Calculated properties

Task: estimate the RPBE//r2SCAN+rVV10 result for the reaction HCl(g) → HCl(surface, split or whole) on hydroxylated bixbyite Y2O3(111), with 3.1 bridging OH per nm², after adsorbing 0.5 HCl per nm² (1.94 nm² cell) (remark: not checked against measurements).
Answer: average ΔE of reaction over the coverage range from zero to the present coverage -2.18 eV

Task: estimate the PW6B95-D3(BJ)//ωB97X-D3(BJ) result for the gas-phase protolysis of the aluminum complex Al(CH3CH(CH3)O)(CH3)Cl by HCl to give Al(CH3CH(CH3)O)Cl2 + CH4 (remark: the same calculation in ωB97M-V missed its lab check on activation energies).
Answer: enthalpy of activation at 298 K (singlet pathway, from separated reactants) 13.1 kJ mol⁻¹

Task: estimate the ωB97M-V/C-PCM//B3LYP-D4 result for cleavage of the Si(OH)2-Si back bond (the Si-Si bond) by water with H3PO4 as helper on an edge of a ten-atom Si cluster capped with H, representing a Si(100) face, in aqueous solution (associative attack at 1 molar etchant, with 3 more water molecules included explicitly) (remark: this method missed its lab check).
Answer: ΔG(separated reactants → reactant complex) at 25 °C 13.5 kJ mol⁻¹, ΔG of TS1 for Si-O bond formation at 25 °C with respect to the separate reactants 71.0 kJ mol⁻¹, free energy of intermediate 1 (adduct) at 25 °C with respect to the separated reactants 68.1 kJ mol⁻¹, ΔG(separated reactants → TS2) at 25 °C (H transfer with Si–Si bond breaking) 92.5 kJ mol⁻¹, Gibbs free energy of the second intermediate (bond cleaved, new group on the central atom) relative to the separated reactants at 25 °C 72.6 kJ mol⁻¹ and ΔG‡ for H transfer via TS3 measured from the separated reactants at 25 °C 82.9 kJ mol⁻¹

Q: What does harmonic transition-state theory on rev-vdW-DF2 give for the reaction NH3* + F* → NH2* + HF* on Ir(100) (remark: this method missed its lab check on barriers)?
A: The log10 of the reverse reaction rate per site in s⁻¹ at unit coverages and 300 °C is 4.8.

Q: What does transition-state theory with Eckart tunneling on PBE0-D3(BJ)//ωB97X-D3(BJ) give for the gas-phase oxidative-addition pathway from MoCl4 + H2S to MoH(SH)Cl4 (remark: the same calculation in ωB97M-V missed its lab check on rates; needs a change of spin, so may be far slower; another path, which needs no crossing of spins, may set the rate; may be far slower at low pressure)?
A: The log10(k∞/cm³ molecule⁻¹ s⁻¹) at 100 °C on the singlet surface is -29.2, the log10(k∞/cm³ molecule⁻¹ s⁻¹) at 200 °C on the singlet surface is -25.9, the log10(k∞/cm³ molecule⁻¹ s⁻¹) at 300 °C on the singlet surface is -23.8 and the log10(k∞/cm³ molecule⁻¹ s⁻¹) at 400 °C on the singlet surface is -22.2.

Task: estimate the r2SCAN+rVV10 result for the etch step (*Ge)(*Si)SiCl2 + Cl2(g) → (*Ge)SiCl3 + *SiCl (Cl2 breaking the Si-Si back bond; once the site has reacted with 1 Cl2; Ge in place of one of the site's Si neighbours) on Si(100)-(2×1), with one Cl on each dimer atom (1.18 nm² cell) (remark: includes the strain of a crowded layer).
Answer: ZPE correction to ΔE_rxn (product relative to separated reactants) 0.07 eV

Q: What does DD-PBE0 on HSE06 geometries give for a Fe atom occupying an Al lattice site (Fe_Al) in w-AlN (charge 0, spin 5/2, about C3v symmetry, nucleus: Al with 4 N at 1.88 to 1.90 Å, 3.09 Å from the atom with the most spin, mean of 3 alike) (remark: the isotropic part lacks core polarization)?
A: The ²⁷Al Fermi contact coupling A_iso is 1.73 MHz and the ²⁷Al anisotropic hyperfine constant b (A∥ = a + 2b) is 0.69 MHz.

Q: What does RPBE-D3//r2SCAN+rVV10 give for RuCp2 adsorbed on bare anatase TiO2(001) (coverage 0.78 per nm², intact) (remark: not checked against measurements; the real surface's reconstruction is left out; the surface is metastable, as it has a lower form; a bond of the surface opens)?
A: The binding energy to the surface (negative if bound) is -0.77 eV.

Q: What does rev-vdW-DF2 give for Sc-terminated ScSi(010) with one Si atom 0.4 Å below the surface replaced by Mg (c < a < b setting)?
A: The vertical position of Mg above the clean surface's outermost atoms is 0.09 Å, the Mg offset from the lattice site is 0.49 Å, the nearest-neighbor Mg–Si distance is 2.73 Å, the nearest-neighbor Mg–Sc distance is 2.83 Å, the q_Bader(Mg) is 0.38 e and the greatest distance moved by a host atom is 0.14 Å.

Q: What does r²SCAN give for interstitial Fe in Pd2Si (space group P-62m)?
A: The Fe Bader charge is 0.54 e, the Fe site moment, m(Fe) is 3.13 μ_B, the relaxation volume is 14.7 Å³, the closest Fe-Si contact is 2.45 Å and the closest Fe-Pd contact is 2.46 Å.

Q: What does DD-PBE0 on HSE06 geometries give for a Cd atom occupying an In lattice site (Cd_In) in c-In2O3 (charge 0, spin 1/2, on the In site with 6 O at a mean 2.19 Å, about C2 symmetry, nucleus: O with 3 In at 2.15 to 2.20 Å and 1 Cd at 2.25 Å, 2.82 Å from the atom with the most spin, mean of 2 alike)?
A: The isotropic ¹⁷O HFCC is -18.0 MHz, the electron–nuclear dipolar coupling constant T for ¹⁷O (A∥ = A_iso + 2T) is -25.5 MHz, the CQ(¹⁷O) is -0.81 MHz and the ∫(ρ↑ − ρ↓) dV over the atom's Voronoi cell is 0.156 electrons.

Q: What does TASK give for a Si dangling bond (backed by three Si, a centre of the Pb family) with N in place of the Si near the interface of Si2N2O on Si(001) (0.9 Å into the Si from interface 1) (remark: one site in one model; a metastable level in HSE06; the defect moves or rebonds away from this site; a nearby site is lower; a lower state of another sort isn't counted; the same calculation in HSE06 missed its lab check)?
A: The E(+2/+1) − EV, with EV of Si is 0.65 eV.

Q: What does r²SCAN give for crystalline BP (F-43m) containing 3.12 C_B impurities per hundred B sites (1.3×10²¹ cm⁻³) (periodically repeated neutral impurity with -43m point symmetry, at the pure host's r2SCAN lattice constants) (remark: not checked against measurements)?
A: The average C nearest-neighbor distance is 1.939 Å, the deviation of the carbon position from the ideal site is 0.00 Å and the average bond length of the replaced host atom before doping is 1.964 Å.

Q: What does HSE06 (relaxed in HSE06) give for V_O in a-In-Ga-Zn-O (In:Ga:Zn = 10:1:1) (EF = E_CBM, μ = ½E(O2)) (remark: a learned potential made the glass; not checked against measurements)?
A: The spread (σ) between samples of the formation energy at the lowest-energy site, charge state +2 is 0.17 eV.

Task: estimate the result of a mean-field microkinetic model on optB88-vdW//rev-vdW-DF2 (worse than guessing on published processes) for thermal ALD of TaSi2 on Si-terminated TaSi2(10-12) from TaH3Cp2, then SiH3CH3 (doses: 10 Pa for 2 s then 100 Pa for 10 s, with 5 s purges) (remark: this model missed its lab check; the model has no sink for the precursor's carbon, so any that stays limits growth; saturation is unsure, as dense layers rebuild the surface; no growth of TaSi2, with solid C favoured; that may be false, as this functional puts deposition too far uphill).
Answer: net Si GPC at 100 °C 0.00 atoms/nm², net Ta GPC at 100 °C 0.00 atoms/nm², net Si GPC at 200 °C 0.00 atoms/nm² and net Ta GPC at 200 °C 0.00 atoms/nm²

Task: estimate the r2SCAN+rVV10 result for the band of the Si-O stretch of OH bonded to Si (3 modes per cell) at the reacting site before the step O-H* + SiMe3(NMe2) → O-SiMe3* + HNMe2 on α-quartz SiO2(0001) covered with geminal silanols at a density of 9.7 nm⁻² (lateral cell size 1.4 nm²) (remark: such values missed their lab check in r2SCAN+rVV10; less sure, as it couples to atoms that were held).
Answer: lowest harmonic frequency in the band 908 1/cm, max. harmonic freq. in the band 947 1/cm, harmonic vibrational frequency for an electric field normal to the surface 936 1/cm and harmonic wavenumber for an electric field parallel to the surface 924 1/cm

Task: estimate the BEEF-vdW on rescaled rev-vdW-DF2 geometries result for oxygen in-diffusion at Ru(10-10) (most weakly bound O adatom at a coverage of 4.3 atoms/nm² (3 per cell), the rest remaining adsorbed, from its most stable surface site to its most stable subsurface site within 2.15 Å of the surface) (remark: not checked against measurements; the saddle leads to a state with another adatom moved).
Answer: overall ΔE‡ (no ZPE correction) 3.20 eV

Q: What does ωB97M-V//r2SCAN+rVV10 give for the reaction Ga(acac)* + Cl* + Hacac(g) → Ga(acac)2* + HCl(g) at a top Ga atom (originally bonded to 3 N and 2 Cl) on GaN(0001), with three Cl for every four top Ga atoms (1.05 nm² cell) (remark: not checked against measurements; a state may be metastable; the polar slab has an unscreened field)?
A: The ΔE of ligand uptake is 2.80 eV.

Q: What does r²SCAN give for an In atom (bonded to 5 O; to 4 O without the defect; 3.18 Å from the defect) at an O vacancy (charge +2; the missing O was bonded to 3 In; nearest metals In at 2.4 Å, In at 2.5 Å, Zn at 2.8 Å, In at 3.2 Å and In at 3.4 Å) in non-crystalline In-Zn oxide of metal composition In:Zn = 2:1 (remark: not checked against measurements; a learned potential made the glass; without the cell's charged background, about 0.2 eV higher per unit of positive charge; with the core hole its sign may differ)?
A: The ΔEB(In 1s, initial state) with respect to the pristine-film In average is 0.60 eV and the initial-state In 1s core-level binding energy shift relative to the same atom in the defect-free structure is 0.45 eV.

Task: estimate the DD-PBE0 on HSE06 geometries result for the N–Al complex (N_O–Al_Si) in hafnon (HfSiO4) (charge +3, spin 1/2, about C1 symmetry, nucleus: Al with 4 O at 1.70 to 1.81 Å, part of the defect, 2.91 Å from the atom with the most spin) (remark: the isotropic part lacks core polarization).
Answer: ²⁷Al Fermi contact coupling A_iso -0.56 MHz and ²⁷Al anisotropic hyperfine constant b (A∥ = a + 2b) 0.70 MHz

Task: estimate the PBE0-D3(BJ)/SMD//B3LYP-D4 result for HF2⁻-induced Si-O bond cleavage of the Si(CH2SiH3)(OH)2-OSiH3 cluster (low-k film or silane monolayer model) in aqueous solution (associative attack at 1 molar etchant, with 3 more water molecules included explicitly) (remark: this method missed its lab check; the change with temperature is unreliable).
Answer: log10 of the reaction rate per bond in 1/s from the Eyring equation at 80 °C with 1 M etchant 2.1

Task: estimate the HSE result for the Te–Mg complex (Te_P–Mg_Ga) in zinc-blende GaP (space group F-43m) (charge-state-specific ground-state geometry) (remark: not checked against measurements).
Answer: lowest principal elastic dipole moment at charge 0 (positive sign: defect expands the lattice) 9.7 eV, intermediate eigenvalue of the elastic dipole tensor in charge state 0 (positive for lattice expansion) 12.4 eV and maximum eigenvalue of the elastic dipole tensor Pij for q = 0 (positive = expansive) 12.4 eV

Q: What does rev-vdW-DF2//r2SCAN+rVV10 give for the reaction F* + SiF3* → SiF4 (ligand's removal by a reducing agent's fragment; following SiF4 → SiF3* + F*; the grafted Si is bonded to one Co of the surface) on clean (0001) surface of Co (0.84 nm² slab cell) (remark: not checked against measurements)?
A: The reaction energy ΔEr to the isolated products is -0.05 eV and the reaction energy ΔE before by-product desorption, products adsorbed is 0.54 eV.

Task: estimate the HSE06 on r2SCAN+rVV10 geometries result for rock salt Al0.67Sc0.33N with Zn on 4.17% of the cation sites and Si on 4.17% of the cation sites (stress-free, one quasi-random Al28Sc16Si2Zn2N48 cell) (remark: the same calculation in r2SCAN+rVV10 missed its lab check).
Answer: energy relative to the wurtzite phase 150.9 meV per formula unit

Task: estimate the rev-vdW-DF2 result for the reaction Ni(dmap)2* → Ni(CH3N(CH3)CH2C(CH3)O)(dmap)* + H* on Al/Ni-terminated NiAl(110) precovered with 12.2 Al per nm² (1.64 nm² cell, dmap: 1-dimethylamino-2-propoxide) (remark: this method missed its lab check on clean surfaces' barriers; the clean surface was searched harder than the layer; only an estimate, as no saddle converged; further bonds break past the saddle).
Answer: coverage-induced shift of the transition-state energy from its clean-surface value, both relative to the gas phase -0.13 eV

Task: estimate the RPBE//rev-vdW-DF2 result for the reaction MoCp(CO)2(NO)* + O* → Mo(CO)2(NO)* + cyclo[CH(O)CHCHCHCH]* on Mo(110) precovered with 11.4 O per nm² (1.75 nm² cell) (remark: the layer has a lower arrangement that the search missed; the layer rearranges into a higher form than its reference, and a lower one may exist; the path's real top is probably higher; the clean surface's value is doubtful; only an estimate, as no saddle converged; the clean surface's cell may differ in width).
Answer: coverage-induced shift of the transition-state energy from its clean-surface value, both relative to the gas phase 3.28 eV

Task: estimate the ωB97M-V/SMD//B3LYP-D4 result for the reaction of H3PO4(aq) with the low-k SiOCH model cluster Si(CH3)F2-OSiH3 that cleaves the Si–O bond (associative attack at 1 molar etchant, with 3 more water molecules included explicitly) (remark: this method missed its lab check).
Answer: electronic energy of the exit-channel complex relative to the separated-reactant asymptote -24.7 kJ mol⁻¹

Q: What does ωB97X-D3(BJ) give for the pre-reactive complex for gas-phase ligand exchange between CuI and BCl3 to form CuCl and BCl2I (multiplicity: singlet)?
A: The boron–iodine distance for the bond that the reaction forms is 5.30 Å and the Mayer bond index of the B-I bond that the reaction creates is 0.00.

Task: estimate the collision theory for hard spheres 5 Å across result for the metathesis reaction InCl3 + In(CH3)3 → In(CH3)Cl2 + In(CH3)2Cl in the gas phase (remark: not checked against measurements; no saddle was found, and the real rate may be far lower; the pair may be trapped as a complex).
Answer: upper bound on log10 k_HPL at 100 °C (k in cm³/molecule/s) -9.6, upper bound on log10 k_HPL at 200 °C (k in cm³/molecule/s) -9.6, upper bound on log10 k_HPL at 300 °C (k in cm³/molecule/s) -9.5 and upper bound on log10 k_HPL at 400 °C (k in cm³/molecule/s) -9.5

Q: What does transition-state theory with Eckart tunneling on ωB97M-V//ωB97X-D3(BJ) give for the formation of Ga(CH2)(CH3)2 and HF from Ga(CH3)3 and a free F atom via gas-phase abstraction (remark: in ωB97M-V at 300 °C it's limited by collisions, so only an upper bound; overstated, as the saddle lies below the reactants; the pair may be trapped as a complex)?
A: The log₁₀[k∞(100 °C)/(cm³ molec⁻¹ s⁻¹)] is -9.3, the log₁₀[k∞(200 °C)/(cm³ molec⁻¹ s⁻¹)] is -9.2, the log₁₀[k∞(300 °C)/(cm³ molec⁻¹ s⁻¹)] is -9.2 and the log₁₀[k∞(400 °C)/(cm³ molec⁻¹ s⁻¹)] is -9.1.

Task: estimate the DD-PBE0 on HSE06 geometries result for the vacancy–Y complex (Vac_O–Y_Hf) in ordered Hf0.5Zr0.5O2 (space group Pc) (polar orthorhombic phase, Hf and Zr in alternate (001) planes, charge 0, spin 1/2, on the O site with 2 Hf and 1 Zr at a mean 2.11 Å, about C1 symmetry, nucleus: Zr with 6 O at 2.03 to 2.22 Å, with the most spin) (remark: the isotropic part lacks core polarization).
Answer: b(⁹¹Zr) (axial hf coupling, A∥ = a + 2b) -12.9 MHz

Task: estimate the r²SCAN result for Mo3Al (space group Pm-3n) (Cr3Si-type phase, stretched in the [111] direction under uniaxial stress conditions).
Answer: transverse strain perpendicular to the loading direction and to [1-10] at 15% tensile strain -3.6 %, transverse strain perpendicular to the loading direction and to [1-10] at 17.5% tensile strain -4.1 %, transverse strain perpendicular to the loading direction and to [1-10] at 20% tensile strain -4.7 %, transverse strain perpendicular to the loading direction and to [1-10] at 22.5% tensile strain -5.2 % and transverse strain perpendicular to the loading direction and to [1-10] at 25% tensile strain -5.8 %